DFT results

Formula  System  Functional  Remark  Surface segregation energy from a substitutional site in bulk Mo, solute at its most stable site on either fracture surface (negative if bound) [eV]
Hf at the Σ19 (116)[1-10] symmetric tilt grain boundary in bcc Mo  one impurity atom per 0.61 nm²  DFT-r2SCAN  not checked against measurements  -0.82